- a-InGaZnO₄ (cooling rate 3 K/ps), O atom (of a hydroxyl; neighbours Ga at 1.89 Å (which has 4 O), Zn at 2.03 Å (4 O), Zn at 2.13 Å (5 O); H at 1.018 Å; 1.02 Å from the defect) at interstitial H (charge +1; as a hydroxyl; nearest metals Ga at 2.2 Å, Zn at 2.4 Å, Zn at 2.4 Å, Zn at 2.5 Å and In at 2.7 Å), broadening of 1 eV, energy axis shifted so the ZnO peak matches experiment: r2SCAN with a full core hole (remark: such values missed their lab check; a learned potential made the glass) E_onset (O K-edge, σ = 0.25 Mb) 533.99 eV, intensity-weighted mean energy of the O K-edge absorption (528–548 eV) 539.97 eV, energy of the sole O K-edge XANES peak 539.3 eV